bare NiSi(010), in the setting Pnma, whose b is the shortest axis, reaction MoO2Cl2 → MoO2Cl2* (between the inhibitors) at a full inhibitor layer of butanethiol (bound by BuSH → C4H9S* + H*; 4.4 per nm²), less one molecule per cell,, 1.13 nm² cell by rev-vdW-DF2//r2SCAN+rVV10 (remark: not checked against measurements; the reference layer relaxed to a lower form; the slab has a lower form; the top may be a constrained point on the way into the layer) -> transition-state energy (relative to the separated reactants) -0.17 eV, activation barrier (from the adsorbed state) 0.41 eV
amorphous HfO$_2$ with 6.7 OH/nm², reaction [C2H5O]* + Hf(MeCp)2Me(OMe) → Me* + [C2H5O]Hf(MeCp)2(OMe) (Hf(MeCp)2Me(OMe) = methoxo(methyl)bis(methylcyclopentadienyl)hafnium) at a full inhibitor layer of ethanol (bound by EtOH + OH* → C2H5O* + H2O; 5.9 per nm²), less one molecule per cell,, 1.19 nm² supercell by rev-vdW-DF2//r2SCAN+rVV10 (remark: not checked against measurements; from a constrained structure, not a true saddle; one patch of a glass that a learned potential made) -> transition-state energy (relative to the separated reactants) 2.19 eV, activation barrier (from the adsorbed state) 3.00 eV
pristine Ru(0001), reaction Ru-[C4H10Si]* + HfCl4 → Ru-HfCl3* + [C4H10Si]Cl at a full inhibitor layer of butylsilane (bound by SiH3(nBu) → SiC4H10* + H2; 6.3 per nm²), 1.57 nm² supercell by rev-vdW-DF2//r2SCAN+rVV10 (remark: not checked against measurements; from a constrained structure, not a true saddle; the reference layer relaxed to a lower form) -> transition-state energy (relative to the separated reactants) 4.64 eV, activation barrier (from the adsorbed state) 4.94 eV
Al$_2$O$_3$ (amorphous, 7.2 surface F per nm²), reaction Hf(NEtMe)4 → Hf(NEtMe)3* + NEtMe* (Hf(NEtMe)4 = tetrakis(ethylmethylamido)hafnium), 2.22 nm² supercell by optB88-vdW//r2SCAN+rVV10 (remark: r2SCAN+rVV10 missed its lab check on barriers; one patch of a glass that a learned potential made; the slab has a lower form) -> transition-state energy (relative to the separated reactants) -2.31 eV
amorphous SiO$_2$ with 4.1 OH/nm², reaction O-H* + CoCp(CO)2 → O-Co(CO)2* + CpH (CoCp(CO)2 = dicarbonyl(cyclopentadienyl)cobalt) at a full inhibitor layer of acetic acid (bound by AcOH + OH* → C2H3O2* + H2O; 3.4 per nm²), 1.45 nm² supercell by r2SCAN+rVV10 (remark: not checked against measurements; from a constrained structure, not a true saddle; one patch of a glass that a learned potential made; the slab has a lower form) -> transition-state energy (relative to the separated reactants) 2.24 eV, activation barrier (from the adsorbed state) 2.93 eV, shift of the transition-state energy by the inhibitor (inhibited less uninhibited surface, each at its best site) 1.12 eV
bare TiN(100) surface, reaction Ru(EtCp)2 → C14H17Ru* + H* (by C-H scission, on the surface's metal atoms; Ru(EtCp)2 = bis(ethylcyclopentadienyl)ruthenium) at a full inhibitor layer of diethyl disulfide (bound by Et2S2 → 2 C2H5S*; 2.8 per nm²), less one molecule per cell,, 1.78 nm² supercell by rev-vdW-DF2//r2SCAN+rVV10 (remark: not checked against measurements) -> transition-state energy (relative to the separated reactants) 1.49 eV, activation barrier (from the adsorbed state) 2.18 eV, shift of the transition-state energy by the inhibitor (inhibited less uninhibited surface, each at its best site) 1.00 eV
pristine W(110), reaction HfCp(NMe2)3 → C11H22HfN3* + H* (by C-H scission; HfCp(NMe2)3 = (cyclopentadienyl)tris(dimethylamido)hafnium) at a full inhibitor layer of benzenethiol (bound by PhSH → C6H5S* + ½ H2; 2.0 per nm²), less one molecule per cell,, 1.48 nm² supercell by optB88-vdW//r2SCAN+rVV10 (remark: not checked against measurements) -> transition-state energy (relative to the separated reactants) -1.47 eV, activation barrier (from the adsorbed state) 0.46 eV, shift of the transition-state energy by the inhibitor (inhibited less uninhibited surface, each at its best site) 1.05 eV, reaction energy (from the separated reactants to the adsorbed products) -2.60 eV
pristine Cu(111), reaction Ru(EtCp)2 → C14H17Ru* + H* (by C-H scission; Ru(EtCp)2 = bis(ethylcyclopentadienyl)ruthenium) at a full inhibitor layer of isopropanol (bound by iPrOH → C3H7O* + ½ H2; 3.4 per nm²), 1.48 nm² supercell by optB88-vdW//r2SCAN+rVV10 (remark: not checked against measurements; the inhibitors move aside, over an unknown barrier) -> transition-state energy (relative to the separated reactants) 1.37 eV, activation barrier (from the adsorbed state) 2.16 eV, shift of the transition-state energy by the inhibitor (inhibited less uninhibited surface, each at its best site) 1.19 eV, reaction energy (from the separated reactants to the adsorbed products) 0.73 eV
native oxide of Co metal (wurtzite CoO(0001) model, 5.7 bridging OH groups per nm²), reaction O-H* + Ru(tmm)(CO)3 → O-Ru(CO)3(tmm·H)* (Ru(tmm)(CO)3 = tricarbonyl(trimethylenemethane)ruthenium) at a full inhibitor layer of butylphosphonic acid (bound by BuPO3H2 → PC4H10O3* + H*; 2.8 per nm²), 1.40 nm² supercell by optB88-vdW//r2SCAN+rVV10 (remark: not checked against measurements; a higher saddle may lie on the way; a surface atom is drawn up, over an unknown barrier; an unconfirmed saddle; other bonds change too; the true top may be higher; this method nearly closes the oxide's gap) -> transition-state energy (relative to the separated reactants) -0.15 eV, activation barrier (from the adsorbed state) 0.71 eV, shift of the transition-state energy by the inhibitor (inhibited less uninhibited surface, each at its best site) -0.31 eV
bare Mo(110), reaction Mo(PhEt)2 → Mo(PhEt)* + PhEt* (Mo(PhEt)2 = bis(ethylbenzene)molybdenum) at a full inhibitor layer of acetylacetone (enol) (bound by Hacac → C5H7O2* + ½ H2; 3.3 per nm²), less one molecule per cell,, 1.54 nm² cell by r2SCAN+rVV10 (remark: not checked against measurements; from a constrained structure, not a true saddle; the top may be a constrained point on the way into the layer) -> transition-state energy (relative to the separated reactants) 2.07 eV
bare C54-TiSi2(001), reaction Hf(MeCp)2Me2 → C14H19Hf* + H* (by C-H scission; Hf(MeCp)2Me2 = dimethylbis(methylcyclopentadienyl)hafnium), 1.57 nm² cell by rev-vdW-DF2//r2SCAN+rVV10 (remark: r2SCAN+rVV10 missed its lab check on barriers; the slab has a lower form) -> transition-state energy (relative to the separated reactants) -0.76 eV
Cu$_2$O(100) model of the Cu native oxide, with 5.6 bridging OH sites per nm², reaction Ru(EtCp)2 → C14H17Ru* + H* (by C-H scission, and then H2O leaves to the gas; Ru(EtCp)2 = bis(ethylcyclopentadienyl)ruthenium) at a full inhibitor layer of 3-hexyne (bound by hexyne + H* → C6H11*; 2.8 per nm²), less one molecule per cell,, 1.43 nm² supercell by r2SCAN+rVV10 (remark: not checked against measurements) -> transition-state energy (relative to the separated reactants) 0.55 eV, activation barrier (from the adsorbed state) 1.65 eV, shift of the transition-state energy by the inhibitor (inhibited less uninhibited surface, each at its best site) 0.04 eV, reaction energy (from the separated reactants to the adsorbed products) 0.32 eV, reaction energy (from the separated reactants to the separated products) 0.30 eV
a-MoO$_3$ surface (4.1 OH nm⁻²) representing the native oxide of molybdenum, reaction O-H* + Ru(tmm)(CO)3 → O-Ru(CO)3(tmm·H)* (Ru(tmm)(CO)3 = tricarbonyl(trimethylenemethane)ruthenium) at a full inhibitor layer of bis(dimethylamino)dimethylsilane (bound by SiMe2(NMe2)2 + H* → SiC4H12N* + C2H7N; 2.0 per nm²), 1.46 nm² supercell by HSE06-D3(BJ)//r2SCAN+rVV10 (remark: not checked against measurements; a structure isn't fully relaxed; from a constrained structure, not a true saddle; one patch of a glass that a learned potential made) -> transition-state energy (relative to the separated reactants) 1.27 eV, activation barrier (from the adsorbed state) 1.81 eV, shift of the transition-state energy by the inhibitor (inhibited less uninhibited surface, each at its best site) 1.29 eV
Si$_{0.5}$Ge$_{0.5}$(100) surface in which each Si–Ge dimer has OH on Si and H on Ge, with the OH alternating between the two sides of the row, reaction O-H* + MoCl5 → O-MoCl4* + HCl, 1.22 nm² supercell by HSE06-D3(BJ)//r2SCAN+rVV10 (remark: r2SCAN+rVV10 missed its lab check on barriers; one random arrangement of the alloy) -> transition-state energy (relative to the separated reactants) -1.12 eV
bare NiAl(110) surface, reaction [C4H9S]* + MoO2Cl2 → Cl* + [C4H9S]MoO2Cl at a full inhibitor layer of butanethiol (bound by BuSH → C4H9S* + ½ H2; 6.5 per nm²), less one molecule per cell,, 0.92 nm² supercell by rev-vdW-DF2//r2SCAN+rVV10 (remark: not checked against measurements; from a constrained structure, not a true saddle; the products lie above the transition state; the reference layer relaxed to a lower form; the top may be a constrained point on the way into the layer) -> transition-state energy (relative to the separated reactants) -0.43 eV
bare tetragonal W2N(001), of the β-Mo2N type, reaction Ru(EtCp)2 → C14H17Ru* + H* (by C-H scission, on the surface's metal atoms; Ru(EtCp)2 = bis(ethylcyclopentadienyl)ruthenium), 1.46 nm² cell by rev-vdW-DF2//r2SCAN+rVV10 (remark: r2SCAN+rVV10 missed its lab check on barriers; crowded by its periodic images; its electronic state is in doubt; the slab has a lower form) -> transition-state energy (relative to the separated reactants) -3.41 eV
pristine Co(0001), reaction Hf(NMe2)4 → C8H23HfN4* + H* (by C-H scission; Hf(NMe2)4 = tetrakis(dimethylamido)hafnium) at a full inhibitor layer of butylphosphonic acid (bound by BuPO3H2 → PC4H10O3* + ½ H2; 5.4 per nm²), 1.47 nm² supercell by rev-vdW-DF2//r2SCAN+rVV10 (remark: not checked against measurements; a surface atom is drawn up, over an unknown barrier; from a constrained structure, not a true saddle) -> transition-state energy (relative to the separated reactants) 6.50 eV, activation barrier (from the adsorbed state) 7.00 eV
bare cubic TaN(100), distorted, reaction HfCp(NMe2)3 → Hf(C5H5)(NMe2)2* + NMe2* (HfCp(NMe2)3 = (cyclopentadienyl)tris(dimethylamido)hafnium), 1.54 nm² cell by rev-vdW-DF2//r2SCAN+rVV10 (remark: r2SCAN+rVV10 missed its lab check on barriers; a structure isn't fully relaxed; its electronic state is in doubt; the ideal slab's distortion is peculiar to this cell) -> transition-state energy (relative to the separated reactants) -2.28 eV
amorphous RuO$_2$ film on Ru(0001) bearing 3.8 OH/nm² (model of the native oxide on Ru), reaction MoCl5 → MoCl4* + Cl* at a full inhibitor layer of acetylacetone (enol) (bound by Hacac + OH* → C5H7O2* + H2O; 2.5 per nm²), less one molecule per cell,, 1.57 nm² supercell by r2SCAN+rVV10 (remark: not checked against measurements; one patch of a glass that a learned potential made) -> transition-state energy (relative to the separated reactants) -1.44 eV, activation barrier (from the adsorbed state) 0.75 eV, shift of the transition-state energy by the inhibitor (inhibited less uninhibited surface, each at its best site) 0.81 eV
Si(100)-(2×1):NH$_2$,H (one pair per dimer, NH$_2$ confined to one side of the dimer row), reaction [C4H9S]* + Ru(EtCp)2 → EtCp* + [C4H9S]Ru(EtCp) (Ru(EtCp)2 = bis(ethylcyclopentadienyl)ruthenium) at a full inhibitor layer of butanethiol (bound by BuSH + NH2* → C4H9S* + NH3; 3.4 per nm²), less one molecule per cell,, 1.18 nm² supercell by optB88-vdW//r2SCAN+rVV10 (remark: not checked against measurements; a higher saddle may lie on the way; from a constrained structure, not a true saddle) -> transition-state energy (relative to the separated reactants) 2.32 eV
AlN(0001), with NH2 on three in four of the top Al atoms and NH3 on the rest, carrying the product of N-H* + MoO2(acac)2 → N-MoO(OH)(acac)2*, reaction MoO(OH)(acac)2* + H2 → MoHO(acac)2* + H2O, 1.00 nm² cell by r2SCAN+rVV10 (remark: not checked against measurements; the polar slab has an unscreened field; the precursor's own reaction is doubtful; the reference surface relaxed to a lower form) -> transition-state energy (relative to the separated reactants) 1.67 eV, reaction energy (from the separated reactants to the adsorbed products) 0.21 eV, reaction energy (from the separated reactants to the separated products) 0.83 eV, desorption energy of the gaseous product 0.62 eV